TlSiP (space group R3m), constrained to the AlSiP lattice by HSE06 (remark: doubtful: a control may not isolate what it is meant to, or may not be quite as described) => computed smallest direct gap 0.895 eV
K2CdBr2Cl2 (space group C2/m), -2.25% biaxial strain in the (001) plane by DD-r²SCANH => computed smallest direct gap 6.600 eV
PbZn3Se2STe (space group Cm), on the lattice of CdZn3Se2STe by mTASK => computed smallest direct gap 2.240 eV
Ga2AlBP4 (space group R3m), (11-20) plane strained biaxially by -2.25%, remaining dimensions unchanged by HSE12s => computed smallest direct gap 1.618 eV
ZrSSe (space group P-3m1) by r2SCAN => computed smallest direct gap 1.531 eV
chalcopyrite silver aluminum telluride, pressure: 8 GPa by MN12-SX => computed smallest direct gap 2.341 eV [observed: AgAlTe2 (chalcopyrite, I-42d) at ambient pressure: band gap 2.27 eV (direct)]
chalcopyrite zinc tin nitride by PBE0 => computed smallest direct gap 1.795 eV
ordered BaZr0.5Ti0.5O3 (space group Fm-3m) by HSE06 => computed smallest direct gap 3.873 eV
RbSnP (space group R3m) by HSE06 => computed smallest direct gap 1.256 eV, hole mass (harmonic mean over directions) 0.385 m_e
orthorhombic CaCl2 (space group Pnnm) by B3PW91 => computed smallest direct gap 7.389 eV [observed: band gap 10.5 eV (single crystal, XPS and quantum yield)]
ordered In0.2Ga0.6Al0.2Sb (space group R3m), biaxially strained by +1% in the (0001) plane by HISS => computed smallest direct gap 0.772 eV, energy relative to the unstrained cell 2.380 meV/atom, mean in-plane stress, positive in tension 1.260 GPa
CaAg2SnTe4 (space group I-42m) by HSE06 => computed smallest direct gap 1.357 eV, hole mass (harmonic mean over directions) 0.361 m_e